LAK on r2SCAN geometries predicts that an In atom (with a share of the trapped electrons; neighbours O at 2.10, 2.20, 2.20 and 2.41 Å; nearest metal Zn at 2.58 Å; 4.55 Å from the defect) at interstitial H (charge -1; as a hydroxyl; nearest metals Zn at 2.4 Å, Zn at 2.5 Å, Zn at 2.7 Å, In at 3.2 Å and Ga at 3.3 Å) in underdense amorphous InGaZnO4 of density 5.53 g/cm³ (remark: such values missed their lab check, which had only other elements; a learned potential made the glass; it may ionize in a larger cell; metals trap two of the electrons, and in HSE06 such forms are almost never as stable as charge +1; includes a lasting rearrangement of the glass) has a C_Q(¹¹⁵In) of -268 MHz and a quadrupolar asymmetry parameter η_Q of 0.77.